We ran r2SCAN-D4/SMD//B3LYP-D4 on the aqueous cleavage of the Si-C bond of Si(OH)3-CF3 (a cluster model of a low-k film, as made or after a plasma) by acid hydrolysis with H3O⁺ (3 further explicit waters, etchant at 1 mol/L, associative path) (remark: this method missed its lab check; probably too high, as the hydronium must stay beside the bond) and found that its relative Gibbs energy of the pre-reactive complex (25 °C, separated reactants as zero) is 25.6 kJ/mol, its Gibbs energy of activation for TS1 measured from the separated reactants (Si-O formation and H transfer, 25 °C) is 97.6 kJ/mol, its free energy of the adduct intermediate relative to the isolated reactants at 25 °C is 78.2 kJ/mol, its TS2 free energy relative to the reactants at infinite separation (Si-C breaking, transfer of 2 H, T = 25 °C) is 144.6 kJ/mol and its ΔG_PC relative to isolated reactants (T = 25 °C) is -75.3 kJ/mol. We ran DLPNO-CCSD(T)/CBS//B3LYP-D4 plus ωB97M-V/SMD solvation on the Si-C bond-breaking step in wet etching of low-k SiCOH (modeled by the Si(OH)3-CH3 cluster) by aqueous HF2⁻ (1 additional explicit water molecule(s), etchant 1 mol/L, associative pathway) (remark: this method missed its lab check; with so few waters the separated reactants lie too high, so the etchant seems too reactive) and found that its relative Gibbs energy of the pre-reactive complex (25 °C, separated reactants as zero) is 8.8 kJ/mol, its relative Gibbs energy of TS1 (Si-F formation, 25 °C, separated reactants taken as zero) is 57.2 kJ/mol, its free energy of the adduct intermediate relative to the isolated reactants at 25 °C is 39.8 kJ/mol, its ΔG of TS2 vs. separated reactants (Si–C cleavage + H transfer, 25 °C) is 152.3 kJ/mol and its ΔG_PC relative to isolated reactants (T = 25 °C) is -85.0 kJ/mol. When the reaction of HF with GeH2(SiH3)–SiH3 (model compound for SiGe) that cleaves the Ge–Si linkage in aqueous solution (adduct-free direct pathway, 1 M etchant, 4 added explicit waters) is calculated with PBE0-D3(BJ)/SMD//B3LYP-D4 (remark: this method missed its lab check), the relative Gibbs energy of the pre-reactive complex (25 °C, separated reactants as zero) is 29.6 kJ/mol, the Gibbs free energy of the transition state (Ge–F formation, Ge–Si cleavage, 4 H transfers) relative to the separated reactants at 25 °C is 173.2 kJ/mol and the ΔG_PC relative to isolated reactants (T = 25 °C) is 46.0 kJ/mol. When the aqueous cleavage of the Si-O bond of Si(OSiH3)(OH)2-OSiH3 (a cluster model of SiO2) by acid hydrolysis with H3O⁺ (2 further explicit waters, etchant at 1 mol/L, associative path) is calculated with r2SCAN-D4/SMD//B3LYP-D4 (remark: this method missed its lab check; probably too high, as the hydronium must stay beside the bond), the relative Gibbs energy of the pre-reactive complex (25 °C, separated reactants as zero) is 20.1 kJ/mol, the Gibbs energy of activation for TS1 measured from the separated reactants (Si-O formation and H transfer, 25 °C) is 81.2 kJ/mol, the free energy of the adduct intermediate relative to the isolated reactants at 25 °C is 74.5 kJ/mol, the relative Gibbs energy of TS2 (Si-O cleavage and H transfer, 25 °C, separated reactants = 0) is 85.3 kJ/mol and the ΔG_PC relative to isolated reactants (T = 25 °C) is 42.1 kJ/mol. We ran ωB97M-V/SMD//B3LYP-D4 on Si-O scission by HF with HCl (aqueous, SiO2 modeled as the cluster Si(OSiH3)3-OSiH3) (associative reaction path, 1 M etchant as a preformed complex, 3 added explicit waters) (remark: this method missed its lab check) and found that its relative Gibbs energy of the pre-reactive complex (25 °C, separated reactants as zero) is 35.6 kJ/mol, its relative Gibbs free energy of TS1 (Si-F bond forming and 2 H transfers, 25 °C, separated reactants set to zero) is 67.4 kJ/mol, its ΔG for forming the first intermediate, an adduct, from the separate reactants at 25 °C is 65.9 kJ/mol, its Gibbs free energy change from the separated reactants to the second intermediate, an adduct, at 25 °C is 50.6 kJ/mol, its ΔG(TS3, Si–O cleavage) vs. separated reactants at 25 °C is 50.9 kJ/mol and its ΔG_PC relative to isolated reactants (T = 25 °C) is 29.0 kJ/mol. When the hydrolytic cleavage of the Si-O bond in aqueous Si(CH3)(OH)2-OSiH3 (a cluster representing a low-k OSG dielectric) (+4 explicit H2O, pure H2O, associative) is calculated with ωB97M-V/SMD//B3LYP-D4 (remark: this method missed its lab check), the relative Gibbs energy of the pre-reactive complex (25 °C, separated reactants as zero) is 12.4 kJ/mol, the relative Gibbs free energy of TS1 (Si-O bond forming and 2 H transfers, 25 °C, separated reactants set to zero) is 99.6 kJ/mol, the free energy of the adduct intermediate relative to the isolated reactants at 25 °C is 99.0 kJ/mol, the relative Gibbs energy of TS2 (Si-O cleavage and H transfer, 25 °C, separated reactants = 0) is 101.4 kJ/mol and the ΔG_PC relative to isolated reactants (T = 25 °C) is 26.6 kJ/mol. When the aqueous cleavage of the Si-Si bond of SiH(OSiH3)(SiH3)-SiH3 (a cluster model of silicon's native oxide) by F⁻ with NH4⁺ (associative reaction path, 1 M etchant as a preformed complex, 3 added explicit waters) is calculated with ωB97M-V/C-PCM//B3LYP-D4 (remark: this method missed its lab check), the relative Gibbs energy of the pre-reactive complex (25 °C, separated reactants as zero) is 22.5 kJ/mol, the ΔG for forming the first intermediate, an adduct, from the separate reactants at 25 °C is 26.9 kJ/mol, the Gibbs free energy change at 25 °C from the separated reactants to the second intermediate, with the bond broken and a new group bonded to the central atom is 61.7 kJ/mol, the G_rel of the 3rd TS (2 H transfers, T = 25 °C, separated reactants as reference) is 74.1 kJ/mol and the ΔG_PC relative to isolated reactants (T = 25 °C) is -75.7 kJ/mol. We ran LC-ωPBE-D3(BJ)/SMD//B3LYP-D4 on aqueous-phase rupture of the Ge–Si linkage in Ge(SiH3)3-SiH3, a cluster mimicking SiGe, by OH⁻ in the presence of N(CH3)4⁺ (3 more waters included explicitly, 1 mol dm⁻³ etchant with its components already associated, proceeds directly with no adduct) (remark: this method missed its lab check) and found that its relative Gibbs energy of the pre-reactive complex (25 °C, separated reactants as zero) is 25.7 kJ/mol, its free energy at 25 °C of the bond-cleaved intermediate with a new group on the centre, relative to the isolated reactants is 129.5 kJ/mol, its TS2 free energy referenced to the free reactants (H-transfer step, T = 25 °C) is 137.3 kJ/mol and its ΔG_PC relative to isolated reactants (T = 25 °C) is 38.8 kJ/mol.